We ran r2SCAN+rVV10//rev-vdW-DF2 on dissociation of adsorbed CH into C* and H* on W(110) (remark: not checked against measurements) and found that its reaction energy (each species adsorbed separately) is 0.01 eV.
When the dissociation of adsorbed OC(O)CFO into adsorbed OC(O)CO and F on Cu(111) is calculated with RPBE//rev-vdW-DF2 (remark: not checked against measurements), the reaction energy (each species adsorbed separately) is 1.02 eV.
We ran r2SCAN+rVV10 on the reaction N-H* + Hf(NMe2)4 → N-Hf(NMe2)3* + HNMe2 (Hf(NMe2)4 = tetrakis(dimethylamido)hafnium) at a full inhibitor layer of trichloro(propyl)silane (bound by Si(nPr)Cl3 + H* → SiC3H7Cl2* + HCl; 2.6 per nm²) on amorphous Si3N4 with 4.3 NH2 and 4.3 NH per nm² (1.16 nm² cell) (remark: not checked against measurements; its edge-sharing tetrahedra may be unusually reactive; one patch of a glass that a learned potential made; the separated products may be too high; the slab has a lower form) and found that its reaction energy (from the separated reactants to the separated products) is 0.08 eV.
When the dissociation of adsorbed CH2CC into adsorbed CHCC and H on Ru(0001) is calculated with rev-vdW-DF2 (remark: not checked against measurements), the reaction energy (each species adsorbed separately) is -0.01 eV.
When the decomposition step of surface-bound cyclic C(CH2CH3)(SiI)CHCHCHCH to cyclic C(CH2CH3)(Si)CHCHCHCH plus adsorbed I on Ni/Si-terminated NiSi(111) is calculated with rev-vdW-DF2 (remark: not checked against measurements), the reaction energy (each species adsorbed separately) is -0.58 eV.
We ran rev-vdW-DF2 on the conversion of surface-bound Al(CH3)3 and MoCl4 into surface-bound Al(CH3)3Cl and MoCl3 on Mo(110) (remark: this method puts whole depositions too far uphill; a pose with a barely broken bond is lower) and found that its reaction energy (each species adsorbed separately) is 1.43 eV.
When the reaction MoF6 → MoF5* + F* at a full inhibitor layer of acetylacetone (enol) (bound by Hacac → C5H7O2* + ½ H2; 3.4 per nm²) on clean TiN (100) facet (cell footprint 1.78 nm²) is calculated with optB88-vdW//r2SCAN+rVV10 (remark: not checked against measurements; a product has no bond to the surface, and might desorb; its electronic state is in doubt), the reaction energy (from the separated reactants to the adsorbed products) is -2.30 eV.
When CH3NC(CH3)NCH2(ads) → CH3NC(CH3)NCH(ads) + H(ads) on CoSi(100) with mixed Co/Si termination is calculated with RPBE//rev-vdW-DF2 (remark: not checked against measurements), the reaction energy (each species adsorbed separately) is 0.52 eV.